Computed values

According to PBEsol, the (11-20) ordered ZnSe0.5Te0.5 surface (P3m1) (thickness t = 6.2 Å) has a surface formation energy of 0.3 J/m².
According to r2SCAN, the (100) ZrTi2O surface (Cmmm) (thickness t = 9.3 Å) has a surface formation energy of 1.9 J/m².
At the rev-vdW-DF2 level, the (010) gamma-yttrium disilicate surface (thickness t = 5.4 Å) (remark: doubtful: it includes the strain energy of another functional's geometry) shows a surface formation energy of 1.3 J/m².
According to PW91, the (001) epsilon-FeSi-type nickel monosilicide surface (thickness t = 4.5 Å) (remark: doubtful: it includes the strain energy of another functional's geometry) has a surface formation energy of 1.1 J/m².
At the PBE level, the (100) LaIrGe3 surface (I4mm) (thickness t = 8.9 Å) shows a surface formation energy of 0.9 J/m².
According to PBE, the (11-20) TaWN2 surface (P3m1) (thickness t = 9.2 Å) has a surface formation energy of 1.1 J/m².
At the PBEsol level, the (0001) Fe3Sn surface (P63/mmc) (thickness t = 4.3 Å) shows a surface formation energy of 1.6 J/m².
At the WC level, the (110) indium phosphide surface (thickness t = 8.3 Å) (remark: doubtful: it includes the strain energy of another functional's geometry) shows a surface formation energy of 0.7 J/m². When the (110) surface of InP (F-43m) is measured, the surface energy is 0.86 J/m² ((110) face, fracture surface energy).
According to SCAN, the (110) zinc telluride surface (thickness t = 10.7 Å) (remark: doubtful: it includes the strain energy of another functional's geometry) has a surface formation energy of 0.3 J/m². When the (110) surface of ZnTe (F-43m) is measured, the surface energy is 0.56 J/m² ((110) face, fracture energy, fracture experiments).
According to PBE, the (0001) MgCuO3 surface (R-3) (thickness t = 18.2 Å) has a surface formation energy of 0.7 J/m².
According to r2SCAN+D3(BJ)-ATM, the (001) surface of AuBe (P213) (4.7 Å film) has a surface formation energy of 1.2 J/m².
According to vdW-DF-cx, the (110) FeCo2Ni surface (P4/mmm) (thickness t = 3.5 Å) (remark: doubtful: it includes the strain energy of another functional's geometry) has a surface formation energy of 2.8 J/m².
According to PBEsol, the (110) TaVC2 surface (P4/mmm) (thickness t = 4.4 Å) (remark: doubtful: it includes the strain energy of another functional's geometry) has a surface formation energy of 2.0 J/m².
At the r2SCAN level, the (010) MoPt2-type VPt2 surface (thickness t = 3.8 Å) (remark: doubtful: it includes the strain energy of another functional's geometry) shows a surface formation energy of 2.7 J/m².
At the WC level, the (11-20) AgSnTeSe surface (R3m) (thickness t = 8.4 Å) (remark: doubtful: it includes the strain energy of another functional's geometry) shows a surface formation energy of 0.5 J/m².
According to PBE, the (010) NbMo surface (Cmmm) (thickness t = 9.1 Å) (remark: doubtful: it includes the strain energy of another functional's geometry) has a surface formation energy of 2.5 J/m².
At the PBEsol level, the (10-10) ruthenium surface (thickness t = 11.7 Å) shows a surface formation energy of 3.4 J/m².
At the r2SCAN level, the (010) surface of WRuO4 (Cmmm) (3.4 Å film) (remark: doubtful: it includes the strain energy of another functional's geometry) shows a surface formation energy of 0.9 J/m².
At the BLYP level, the (10-10) Cu5Zn surface (P-3m1) (thickness t = 4.4 Å) (remark: doubtful: it includes the strain energy of another functional's geometry) shows a surface formation energy of 1.1 J/m².
According to MACE-MPA-0 (machine-learned potential), the (110) zinc-blende boron phosphide surface (F-43m) (thickness t = 6.4 Å) has a surface formation energy of 1.7 J/m².
According to vdW-DF-C09, the (110) L10 NiPt surface (P4/mmm) (thickness t = 5.7 Å) (remark: doubtful: it includes the strain energy of another functional's geometry) has a surface formation energy of 2.9 J/m².
According to PBEsol+D3, the (010) In3AlGa2P3As3 surface (Cm) (thickness t = 6.1 Å) (remark: doubtful: it includes the strain energy of another functional's geometry) has a surface formation energy of 0.8 J/m².
According to PBE, the (010) FeB-type titanium monosilicide surface (Pnma) (thickness t = 9.1 Å) has a surface formation energy of 1.9 J/m².
At the WC level, the (010) TaNb2P3 surface (Cc) (thickness t = 7.0 Å) (remark: doubtful: it includes the strain energy of another functional's geometry) shows a surface formation energy of 2.6 J/m².
According to r2SCAN, the (100) PdNiGeSi surface (Pmn21) (thickness t = 6.7 Å) (remark: doubtful: it includes the strain energy of another functional's geometry) has a surface formation energy of 1.4 J/m².
According to WC, a (001)-oriented surface of carobbiite (potassium fluoride) (thickness t = 16.0 Å) (remark: doubtful: it includes the strain energy of another functional's geometry) has a surface formation energy of 0.2 J/m².
At the BLYP level, the (100) gallium niobate surface (I-4m2) (thickness t = 7.6 Å) (remark: doubtful: it includes the strain energy of another functional's geometry) shows a surface formation energy of 0.5 J/m².
According to LAK, the (0001) hexagonal germanium dioxide surface (thickness t = 9.5 Å) (remark: doubtful: it includes the strain energy of another functional's geometry) has a surface formation energy of 1.1 J/m².
At the PET-OMAD-S (machine-learned potential) level, the (101) surface of Zr2Ir (I4/mcm) (10.6 Å film) shows a surface formation energy of 1.8 J/m².
At the MACE-MPA-0 (machine-learned potential) level, the (100) hafnium oxide surface (Pca21) (thickness t = 10.5 Å) shows a surface formation energy of 1.1 J/m².
According to r2SCAN, a (100)-oriented surface of vanadium dioxide(R) (thickness t = 9.1 Å) (remark: doubtful: it includes the strain energy of another functional's geometry) has a surface formation energy of 0.7 J/m².
At the PBE level, the (111) surface of antifluorite Be2B (Fm-3m) (10.6 Å film) shows a surface formation energy of 1.8 J/m².